Simulation summary

[revPBE] Pb, (0001) film, about 12 Å thick, with Na for the outermost Pb: vacuum work function = 2.2 eV
[rSCAN] NbAs2 in C2/m, (100) facet, 4.1 Å thick film: vacuum work function = 5.2 eV
[vdW-DF] rock-salt TiC, (110) facet, 10.7 Å thick film: vacuum work function = 3.9 eV; vs experiment: work function = 3.7 eV ((110) face)
[DFT-PBE] IrCo in R-3m, (11-20) facet, 5.2 Å thick film: vacuum work function = 4.6 eV
[rev-vdW-DF2] rock-salt LaSb, (001) facet, 9.8 Å thick film (remark: doubtful): vacuum work function = 3.8 eV
[rVV10] MgSiTe3 in R3m, sheet, 2 layers (remark: doubtful): vacuum work function = 5.0 eV
[DFT-PBEsol] Ti2Nb3CN4 in Immm, (010) facet, 4.3 Å thick film: vacuum work function = 3.0 eV
[MS2] Cu, (110) film, about 8 Å thick: vacuum work function = 4.5 eV
[DFT-PBE] CoCuSi4 in R-3m, (11-20) facet, 5.8 Å thick film: vacuum work function = 4.9 eV
[DFT-r2SCAN] ZrWC2 in P-6m2, (11-20) surface, 7.7 Å film: vacuum work function = 3.8 eV
[RPBE] orthorhombic NiGe in Pnma, (010) surface, 6.9 Å film: vacuum work function = 4.2 eV
[WC] Al2PSb in R3m, (11-20) facet, 6.2 Å thick film: vacuum work function = 5.0 eV
[DFT-r2SCAN] Fe3Sn, (0001) surface slab, roughly 8 Å in thickness, outermost Sn sites occupied by Si: vacuum work function = 4.6 eV
[DFT (LDA)] Fe3Co2, (0001) surface slab, roughly 8 Å in thickness, a {111} face of the cubic parent, outermost cobalt substituted with manganese: vacuum work function = 3.9 eV
[PW91] FeB-type HfSi, (001) facet, 13.0 Å thick film: vacuum work function = 4.1 eV
[MS2] In2PAs in R-3m, (11-20) facet, 9.8 Å thick film: vacuum work function = 4.6 eV
[DFT-PBE] Hf2Ag in I4/mmm, (100) facet, 8.0 Å thick film: vacuum work function = 3.5 eV
[DFT-PBE] Y4C4IBr3, isolated sheet (remark: doubtful): vacuum work function = 4.4 eV
[DFT-PBE] Nb2AsP in Imm2, (010) facet, 5.1 Å thick film: vacuum work function = 4.2 eV
[DFT (LDA)] Ba2Ca5 in C2/m, (100) facet, 19.7 Å thick film: vacuum work function = 1.4 eV
[DFT-r2SCAN] Zr2CAl MAX phase, (10-10) facet, 14.2 Å thick film: vacuum work function = 3.7 eV
[DFT-PBEsol] CoCuSn2 in P-3m1, (10-10) facet, 6.9 Å thick film: vacuum work function = 4.3 eV
[DFT-PBE] TaMo4, (0001) surface slab, roughly 14 Å in thickness, a {111} face of the cubic parent, outermost molybdenum substituted with rhenium: vacuum work function = 4.5 eV
[PBE+D3(BJ)] HfSTe in P3m1, isolated sheet, 2 layers thick (remark: doubtful): vacuum work function = 4.6 eV